DFT results

At the r2SCAN on r2SCAN+rVV10 geometries level, a surface Ti atom (bonded to 8 Si, and to C of the adsorbate; 0.1 Å above the adsorbate-free surface's top heavy atom) beside intact adsorbed HfCp(NMe2)3 on clean C54-TiSi₂(001) (surface concentration Γ = 0.64 nm⁻²) (remark: the thin slab distorts; the surface is metastable, as it has a lower form; partly dissociated, with a bond stretched by over 18%) shows a Ti Bader charge (ground state) of 1.30 e and an atoms-in-molecules (AIM) charge on Ti with the core vacancy present and its charge counted of 0.91 e.